{"compound": "Cs1 H1", "space_group": "Pm-3m", "method": "r2SCAN+rVV10", "net spin moment [Bohr magnetons per atom]": 0.00}
{"compound": "Ba1 Mo2 S6 Zr1", "space_group": "P-6", "method": "r²SCAN", "net spin moment [Bohr magnetons per atom]": 0.00}
{"compound": "Ca2DySi3", "space_group": "Pnma", "method": "r²SCAN", "remark": "4f moments left out", "net spin moment [Bohr magnetons per atom]": 0.00}
{"compound": "NiCuSi", "space_group": "P63/mmc", "method": "r²SCAN", "net spin moment [Bohr magnetons per atom]": 0.00}